First-principles data

r2SCAN molecular dynamics gives one impact of a neutral 25 eV Kr atom on pristine copper (111) surface (target at 0 K, bombarded at normal incidence, line of incidence 0.71 and 1.90 Å from two Cu atoms in the top surface plane, depth zero at the highest host atom, negative on the vacuum side) (remark: one trajectory, not a mean) a projectile kinetic energy E_k at time 1.3 fs of 25.04 eV, a projectile kinetic energy E_k at time 9.8 fs of 25.01 eV, a projectile kinetic energy E_k at time 18.4 fs of 24.83 eV, a projectile kinetic energy E_k at time 27.1 fs of 23.73 eV, a projectile kinetic energy E_k at time 36.3 fs of 16.30 eV and a projectile kinetic energy E_k at time 40.8 fs of 9.23 eV.
r2SCAN molecular dynamics gives one impact of a neutral 50 eV Ar atom on rearranged amorphous Si3N4 with NH2 and NH groups (angle of incidence 75° (normal = 0°), 0.93 Å from H 0.8 Å below the top and 1.55 Å from N 1.4 Å below the top, 0 K, depth below the topmost host atom, negative for positions above it) (remark: one trajectory, not a mean; a learned potential made the glass) a projectile kinetic energy E_k at time 22.6 fs of 40.48 eV, a projectile kinetic energy E_k at time 27.2 fs of 41.13 eV, a projectile kinetic energy E_k at time 54.4 fs of 42.33 eV, a projectile kinetic energy E_k at time 81.6 fs of 41.69 eV, a projectile kinetic energy E_k at time 108.7 fs of 41.26 eV and a projectile kinetic energy E_k at time 135.8 fs of 41.57 eV.